[r2SCAN+DMFT at 600 K with a fixed double counting, paramagnetic, with an assumed rate for phonons] G-phase Ta6Co16Si7, double counting: fixed, bands: r2scan, kelvin: 600 (remark: with mostly assumed scattering): DMFT resistivity at 600 K = 201 micro-ohm cm, DMFT Seebeck coefficient at 600 K = -5 μV/K